Simulation summary

r2SCAN+rVV10 predicts that a 3C-Ag(100)/hexagonal InN(101̄0) stack, fit 2 (remark: this method failed a lab check: work of separation) has a work of interfacial separation of 1.69 J m⁻². r2SCAN+rVV10 gives a tetragonal TiAl(001)/cubic CaSe(100) stack a d_min (film–substrate) of 2.71 Å and an interface dipole (ID) of 2.31 eV. r2SCAN+rVV10 with HSE06 band edges predicts that orthorhombic CaBr₂(110) contacted by hexagonal Pm(0001) (remark: this method failed a lab check: a barrier's change between two metals on one substrate; 4f levels left out) has an n-type SBH of 1.58 eV and a p-type SBH of 4.30 eV. r2SCAN+rVV10 with HSE06 band edges predicts that R-3c IrF3(01-12) on Pbca HfO2(010) has a barrier height for holes going from IrF₃ to HfO₂ of 2.03 eV and a barrier height for electrons going from HfO₂ to IrF₃ of -0.752 eV.